DFT results

La2H2I3Cl in P3m1 by r2SCAN+rVV10 shifted to the HSE06 gap → refractive index at 589 nm (across c) 2.26, refractive index at 589 nm (along c) 2.22
Y2Ni2Cu in C2/c by r2SCAN → bulk modulus 94 GPa